{"compound": "AgCd2GaTe4", "space_group": "I-42m", "method": "perturbation theory (r2SCAN)", "electronic permittivity, as AMSET was given it": 8.5}
{"compound": "zinc-blende gallium arsenide", "space_group": "F-43m", "system": "temperature: 300", "expt.": "thermal conductivity 0.455 W/(cm K)", "method": "GGA-PBEsol", "lattice thermal conductivity along c at 300 K by the Boltzmann equation in PBEsol [W/(m K)]": 38.03}